At the PBEsol+U level, TiO₂ (titanium dioxide) (No. 154) shows a total energy with respect to the P3121 structure of 0.00 meV/atom.